Compound & Symmetry & System & Method & CBM depth below vacuum [eV] \\
\hline
BaSSeSr & R3m, no. 160 & (10-11) surface plane, outermost layer a half-occupied layer of Se, subsurface Sr, from the bulk band edges & hybrid DFT (HSE06) & 2.89 \\